Computed values

| crystal | system | method | remark | result |
|---|---|---|---|---|
| low-density amorphous structure of InGaZnO4 at 5.24 grams per cubic centimetre | Ga atom (bonded to 4 O; 3.85 Å from the defect) at an O vacancy (charge +2; the missing O was bonded to 2 In and 2 Zn; nearest metals Zn at 2.3 Å, In at 2.5 Å, Zn at 3.1 Å, Ga at 3.3 Å and In at 3.3 Å) | HSE06 on r²SCAN geometries | such values missed their lab check; a learned potential made the glass | quadrupole coupling C_Q of ⁷¹Ga 16.3 MHz |
| amorphous In-Ga-Zn oxide (In:Ga:Zn = 1:3:2) | Ga atom (bonded to 4 O; 3.38 Å from the defect) at interstitial H (charge -1; as a hydroxyl; nearest metals Ga at 2.3 Å, Zn at 2.5 Å, Ga at 2.8 Å, Zn at 2.8 Å and Ga at 2.9 Å) | DFT (r2SCAN) | such values missed their lab check; a learned potential made the glass; metals trap two of the electrons, and in HSE06 such forms are almost never as stable as charge +1 | quadrupole coupling C_Q of ⁷¹Ga 24.9 MHz; field-gradient asymmetry η 0.58 |
| amorphous In-Ga-Zn oxide (In:Ga:Zn = 3:2:1) | Ga atom (bonded to 5 O; 3.95 Å from the defect) at interstitial H (charge +1; as a hydroxyl; nearest metals Ga at 2.4 Å, In at 2.6 Å, Zn at 2.6 Å, Ga at 2.8 Å and In at 3.1 Å) | DFT (r2SCAN) | such values missed their lab check; a learned potential made the glass | quadrupole coupling C_Q of ⁷¹Ga -12.2 MHz; field-gradient asymmetry η 0.54 |
| gallium zinc oxide (amorphous, 2 Ga per 1 Zn) | Ga atom (bonded to 4 O; 3.65 Å from the defect) at an O vacancy (charge 0; the missing O was bonded to 2 Ga and 1 Zn; nearest metals Ga at 1.5 Å, Ga at 1.7 Å, Zn at 2.2 Å, Ga at 3.2 Å and Ga at 3.3 Å) | DFT (r2SCAN) | such values missed their lab check; a learned potential made the glass | quadrupole coupling C_Q of ⁷¹Ga 17.1 MHz; field-gradient asymmetry η 0.69 |
| a-In–Ga–Zn–O with cation ratio In:Ga:Zn = 4:1:1 | Ga atom (bonded to 4 O at 1.83 to 1.88 Å), no defects, quench #1 | HSE06 on r²SCAN geometries | such values missed their lab check; a learned potential made the glass | quadrupole coupling C_Q of ⁷¹Ga -13.4 MHz |
| amorphous Ga2O3 | Ga atom (bonded to 5 O; to 4 O without the defect; 3.55 Å from the defect) at an O vacancy holding one H (charge -1; as H on metal; the missing O was bonded to 3 Ga; nearest metals Ga at 1.3 Å, Ga at 1.6 Å, Ga at 2.6 Å, Ga at 3.5 Å and Ga at 3.5 Å) | LAK on r²SCAN geometries | such values missed their lab check; a learned potential made the glass; metals trap two of the electrons, and in HSE06 such forms are almost never as stable as charge +1 | quadrupole coupling C_Q of ⁷¹Ga 31.6 MHz |
| a-In–Ga–Zn–O with cation ratio In:Ga:Zn = 1:2:1 | Ga atom (bonded to 4 O; 2.23 Å from the defect) at interstitial H (charge -1; as H on metal; nearest metals In at 1.8 Å, Ga at 2.2 Å, Ga at 2.7 Å, Zn at 3.1 Å and In at 3.1 Å) | LAK on r²SCAN geometries | such values missed their lab check; a learned potential made the glass; usually not the lowest form at this charge | quadrupole coupling C_Q of ⁷¹Ga 17.8 MHz |
| indium gallium oxide (amorphous, 1 In per 1 Ga) | Ga atom (bonded to 5 O at 1.88 to 2.04 Å) (the lower in coupling of 2 such), no defects, quench #3 | r²SCAN with semicore states | such values missed their lab check; a learned potential made the glass | quadrupole coupling C_Q of ⁷¹Ga 15.2 MHz |
| a-In–Ga–Zn–O with cation ratio In:Ga:Zn = 2:3:1 | Ga atom (bonded to 4 O at 1.84 to 1.88 Å), no defects, quench #2 | DFT (r2SCAN) | such values missed their lab check; a learned potential made the glass | quadrupole coupling C_Q of ⁷¹Ga 13.2 MHz; field-gradient asymmetry η 0.59 |
| indium gallium oxide (amorphous, 3 In per 1 Ga) | Ga atom (bonded to 4 O at 1.82 to 1.89 Å), no defects, quench #4 | DFT (r2SCAN) | such values missed their lab check; a learned potential made the glass | quadrupole coupling C_Q of ⁷¹Ga 19.8 MHz; field-gradient asymmetry η 0.51 |
| gallium zinc oxide (amorphous, 1 Ga per 1 Zn) | Ga atom (bonded to 4 O; 3.00 Å from the defect) at an O vacancy holding two H (charge +2; as one H on metal and a hydroxyl; the missing O was bonded to 2 Ga and 2 Zn; nearest metals Ga at 1.8 Å, Zn at 2.6 Å, Zn at 2.9 Å, Ga at 3.0 Å and Zn at 3.1 Å) | LAK on r²SCAN geometries | such values missed their lab check; a learned potential made the glass | quadrupole coupling C_Q of ⁷¹Ga -25.4 MHz |
| amorphous In-Ga-Zn oxide (In:Ga:Zn = 4:2:3) | Ga atom (bonded to 4 O at 1.84 to 1.90 Å), defect-free, quenched sample 3 | LAK on r²SCAN geometries | such values missed their lab check; a learned potential made the glass | quadrupole coupling C_Q of ⁷¹Ga -21.1 MHz |
| a-In–Ga–Zn–O with cation ratio In:Ga:Zn = 2:2:1 | Ga atom (bonded to 4 O at 1.83 to 1.91 Å), no defects, quench #3 | r²SCAN with semicore states | such values missed their lab check; a learned potential made the glass | quadrupole coupling C_Q of ⁷¹Ga -16.5 MHz |
| gallium zinc oxide (amorphous, 5 Ga per 1 Zn) | Ga atom (bonded to 4 O; 3.25 Å from the defect) at an O vacancy holding one H (charge -1; as H on metal; the missing O was bonded to 2 Ga and 1 Zn; nearest metals Ga at 1.2 Å, Ga at 1.8 Å, Zn at 2.5 Å, Ga at 3.3 Å and Ga at 3.3 Å) | DFT (r2SCAN) | such values missed their lab check; a learned potential made the glass; metals trap two of the electrons, and in HSE06 such forms are almost never as stable as charge +1 | quadrupole coupling C_Q of ⁷¹Ga 8.9 MHz; field-gradient asymmetry η 0.14 |
| a-In–Ga–Zn–O with cation ratio In:Ga:Zn = 1:1:4 | Ga atom (bonded to 4 O; 3.48 Å from the defect) at an O vacancy (charge +2; the missing O was bonded to 1 In, 1 Ga and 2 Zn; nearest metals Zn at 1.7 Å, Zn at 2.1 Å, Ga at 2.3 Å, In at 2.7 Å and Zn at 3.1 Å) | DFT (r2SCAN) | such values missed their lab check; a learned potential made the glass | quadrupole coupling C_Q of ⁷¹Ga -8.5 MHz; field-gradient asymmetry η 0.88 |
| a-In–Ga–Zn–O with cation ratio In:Ga:Zn = 1:1:2 | Ga atom (bonded to 5 O at 1.84 to 2.14 Å), no defects, quench #3 | r²SCAN with semicore states | such values missed their lab check; a learned potential made the glass | quadrupole coupling C_Q of ⁷¹Ga -17.0 MHz |
| a-In–Ga–Zn–O with cation ratio In:Ga:Zn = 2:1:1 | Ga atom (bonded to 4 O; 3.90 Å from the defect) at an O vacancy holding one H (charge -1; as H on metal; the missing O was bonded to 1 In, 1 Ga and 1 Zn; nearest metals Zn at 1.9 Å, In at 2.2 Å, Ga at 2.4 Å, Ga at 3.0 Å and Ga at 3.4 Å) | HSE06 on r²SCAN geometries | such values missed their lab check; a learned potential made the glass; metals trap two of the electrons, and in HSE06 such forms are almost never as stable as charge +1; includes a lasting rearrangement of the glass | quadrupole coupling C_Q of ⁷¹Ga 22.8 MHz |
| a-In–Ga–Zn–O with cation ratio In:Ga:Zn = 2:1:2 | Ga atom (bonded to 4 O at 1.81 to 1.89 Å), no defects, quench #4 | HSE06 on r²SCAN geometries | such values missed their lab check; a learned potential made the glass | quadrupole coupling C_Q of ⁷¹Ga -8.3 MHz |